At the r2SCAN meta-GGA level, Ti4IrBi2 (space group I4/mcm) shows a quadrupole coupling size (Bi) of 235 MHz and a highest NQR line (Bi) of 38.6 MHz.

At the r2SCAN+rVV10 level, C2H20GaNO14S2 (space group P2_1) shows an electrons per atom (filled shells, S 3p) of 1.2 and a band centre from the valence band top (filled shells, S 3p) of -5.77 eV.